Calculated properties

Sr3Ni (Cmcm); r2SCAN+rVV10; exfoliation energy normalised by in-plane area 48.9 meV Å⁻²; exfoliation energy 264 meV per atom; N(EF) of the monolayer 0.80 per eV per atom; monolayer work function 2.76 eV; net magnetic moment of the monolayer 0.11 μB per formula unit
Na2Mg(CO3)2 (R-3), (01-15) surface, ending in O over O and O; r2SCAN meta-GGA; surface relaxation Δz of the outer O atoms (relative to the slab center, outward positive) -0.15 angstrom
PdPtS4 (C2/m); r2SCAN+rVV10; exfoliation energy normalised by in-plane area 19.8 meV Å⁻²; exfoliation energy 71 meV per atom; exfoliation energy relative to a lower-energy bulk stacking 22.3 meV Å⁻²
YBiSe3 (P21/m), substitutional vanadium on the yttrium site; r2SCAN+rVV10 with HSE06 band edges; ZPL of the conduction-band-to-defect transition (initial charge state 0) 0.97 eV; reorganization energy for electron capture by the q = 0 defect 0.31 eV; average phonon energy ⟨ħω⟩ for electron trapping at a defect of charge 0 20 meV; Huang–Rhys factor S (lower bound, electron capture, q = 0) 15.9; classical energy barrier to non-radiative electron capture by the defect in charge state 0 0.35 eV; Eem (radiative e⁻ capture, initial charge 0) 0.66 eV
Y2IrGe2(010) (C2/m), Y2IrGe2-terminated, with Y2IrGe2 beneath; r2SCAN meta-GGA; isotropic surface stress f (tensile positive) 0.9 N/m
Sr3Si2As4 (C2/c), Ge on As's site, site 8f at 0.25 0.2 0.28; r2SCAN+rVV10 with HSE06 band edges (remark: further charges may be stable); number of unpaired electrons in the 0 charge state 1; number of unpaired electrons in the -1 charge state 0.00
Y0.625Ca0.375TiO3 (Pnma), substitutionally disordered alloy; r2SCAN+U; mixing enthalpy -1.2 meV per atom; Ω (regular solution model) -0.025 eV per shared site; net spin magnetic moment per atom 0.12 μ_B/atom; mass per unit volume 4.82 g cm⁻³; relative volume deviation from Vegard's law 0.2 %
Nb3Au2(101) (I4/mmm), terminated by a half-occupied layer of Au, with Nb and Nb beneath; r2SCAN meta-GGA; workfunction 4.1 eV
ZnCrN2(100) (Pna21), ZnCrN2-terminated, with ZnCrN2 beneath; r2SCAN meta-GGA; surface energy per unit area 1.4 J/m^2
Rb2Ni(H2P2O7)2·2H2O (P-1), (100) surface, ending in O over H, from the bulk band edges; HSE06 hybrid DFT; E_vac − E_CBM 1.1 eV
Sr3(BO3)P (P63/mmc), substitutional carbon on the phosphorus site (CP); r2SCAN with HSE06 band edges; number of unpaired electrons in the +2 charge state 3; number of unpaired electrons in the +1 charge state 2; number of unpaired electrons in the 0 charge state 1; number of unpaired electrons in the -1 charge state 0.00
AgHg2GaS4 (I-42m), mercury vacancy (VHg); HSE06 hybrid DFT (remark: further charges may be stable); (+4/+2) thermodynamic transition level above the valence band edge 0.23 eV; (+4/+2) thermodynamic transition level below the conduction band edge 0.96 eV; (+2/0) thermodynamic transition level above the valence band edge 0.60 eV; (+2/0) thermodynamic transition level below the conduction band edge 0.59 eV; (0/-2) thermodynamic transition level above the valence band edge 0.60 eV; (0/-2) thermodynamic transition level below the conduction band edge 0.59 eV
tausonite (SrTiO3), substitutional iron on the strontium site (FeSr); r2SCAN with HSE06 band edges (remark: The perfect crystal gains by a distortion that a defect or a carrier set off in another calculation, so it is probably unstable at 0 K, and these numbers are for the undistorted form); (0/-1) thermodynamic transition level above the valence band edge 3.15 eV; (0/-1) thermodynamic transition level below the conduction band edge 0.19 eV [lab value: SrTiO3 (phase not stated): defect level above the valence band = 0.6 eV (for Fe, 973 K, acceptor, approximate)]
AgTaO3 (R-3c), silver self-interstitial (Ag_i); r2SCAN with HSE06 band edges (remark: further charges may be stable); number of unpaired electrons in the +3 charge state 0.00; number of unpaired electrons in the +2 charge state 1; number of unpaired electrons in the +1 charge state 0.00
Mn3Pt (P-4m2); r2SCAN meta-GGA; Fermi-level density of states g(EF) in the presence of SOC 0.59 per eV per atom; cohesive energy with SOC 4.17 eV atom⁻¹
La3Mo4O16F (P-1), La vacancy, site 2i at 0.11 0.16 0.24; r2SCAN with HSE06 band edges; number of unpaired electrons in the +2 charge state 1; number of unpaired electrons in the +1 charge state 2; number of unpaired electrons in the -3 charge state 0.00
Sr2GaWO6 (P21/c), (100) surface, ending in half a plane of Ga over O, from the bulk band edges; r2SCAN+U; E_vac − E_CBM 2.5 eV
La4N2S3(010) (Pnnm), S-terminated, with La beneath; r2SCAN meta-GGA; surface energy per unit area 0.8 J/m^2
Hf2Si0.25Ni0.75 (I4/mcm), random alloy; r2SCAN meta-GGA; V/N 18 A^3/atom
orthorhombic Ba2In2O5, interstitial hydrogen atom (H_i), Δμ at the growth limit of lowest defect ΔHf; r2SCAN with HSE06 band edges; defect formation energy ΔHD,q (q = +1, EF = EV) -0.93 eV; defect formation energy ΔHD,q (q = -1, EF = EV) 3.01 eV
C5H10ErNO8(001) (P21), terminated by HO (out of CHO), with H, C (out of CHO) and H beneath; r2SCAN+rVV10; surface relaxation Δz of the outer O atoms (relative to the slab center, outward positive) -0.41 angstrom; surface relaxation Δz of the outer H atoms (relative to the slab center, outward positive) 0.56 angstrom
TaTe2 (R3m); r2SCAN+rVV10; exfoliation energy normalised by in-plane area 23.0 meV Å⁻²; exfoliation energy 90 meV per atom; monolayer IP 5.25 eV; electron affinity of an isolated layer 4.97 eV
MgO, substitutional indium on the magnesium site (InMg); HSE06 hybrid DFT (remark: further charges may be stable); zero-phonon energy for hole capture at a centre of charge 0 5.85 eV; lattice reorganization energy λ (h⁺ capture, initial q = 0) 1.35 eV; mean phonon energy Eph for capture of a hole by the 0 charge state 77 meV; Huang–Rhys factor S (lower bound, hole capture, q = 0) 17.6; classical activation barrier to radiationless hole capture at a centre of charge 0 3.77 eV; luminescence peak if a centre of charge 0 captures a hole radiatively 4.51 eV
h-BN (P63/mmc), C on B's site next to a vacancy of B; HSE06 hybrid DFT (remark: v_B(-3) may not be converged; v_B can rearrange into a lower defect); pairing energy (> 0 is attractive) for n-type limit, EF = Ec 1.51 eV
ScPt2Sn (Fm-3m), (110) surface, ending in ScPt2Sn over ScPt2Sn; r2SCAN meta-GGA; workfunction 4.2 eV
SrTiN2 (P4/nmm), substitutional chromium on the titanium site (CrTi); r2SCAN with HSE06 band edges (remark: further charges may be stable); number of unpaired electrons in the +2 charge state 0.00; number of unpaired electrons in the +1 charge state 1; number of unpaired electrons in the 0 charge state 2
Nb2SiTe4 (P21/c), substitutional iodine on the tellurium site (ITe), Wyckoff position 4e at (0.12, 0.73, 0.88); r2SCAN+rVV10 with HSE06 band edges; (+1/0) thermodynamic transition level above the valence band edge 0.26 eV; (+1/0) thermodynamic transition level below the conduction band edge 0.12 eV
TiO2, As migration by the interstitial mechanism, anatase, charge +5; r2SCAN meta-GGA (remark: this method missed its lab check); three-dimensional diffusion barrier 1.75 eV
ordered AgGaSe1.5S0.5 (C2), silver vacancy (VAg); r2SCAN with HSE06 band edges; (0/-1) thermodynamic transition level above the valence band edge 0.06 eV; (0/-1) thermodynamic transition level below the conduction band edge 1.59 eV
gamma-Mg2GeO4, vacancy-mediated magnesium self-diffusion, ion charge: 2, path: the easiest; r2SCAN on a learned potential's paths; barrier height for migration 0.79 eV
Ba2SrO3 (Immm), barium vacancy (VBa); r2SCAN with HSE06 band edges; ZPL of the conduction-band-to-defect transition (initial charge state -1) 2.85 eV; reorganization energy for electron capture by the q = -1 defect 0.85 eV; average phonon energy ⟨ħω⟩ for electron trapping at a defect of charge -1 33 meV; Huang–Rhys factor S (lower bound, electron capture, q = -1) 25.9; classical energy barrier to non-radiative electron capture by the defect in charge state -1 1.16 eV; Eem (radiative e⁻ capture, initial charge -1) 1.99 eV
Ca4Bi2O (I4/mmm), substitutional nitrogen on the oxygen site (NO); HSE06 hybrid DFT; (0/-1) thermodynamic transition level above the valence band edge 0.00 eV; (0/-1) thermodynamic transition level below the conduction band edge 1.43 eV